Simulation summary

Crystal & Space group & Case & Method & Remark & Change in relaxed work of separation per Mg atom (bulk-to-surface segregation energy, negative if embrittling) [eV] & Change in relaxed work of separation ΔW$_{sep}$/W$_{sep}$,0 relative to the pure crystal [%] \\
\hline
Ir & Fm-3m, no. 225 & (111) cleavage through a layer of substitutional Mg on Ir sites, 1 Mg per 4 primitive in-plane unit cells (planar density 3.91 × 10¹⁴ cm⁻²), electrically neutral cell, fracture plane between layers initially 2.22 Å apart & PBEsol on rescaled r²SCAN geometries & the same calculation in r2SCAN missed its lab check & -0.42 & -4.9 \\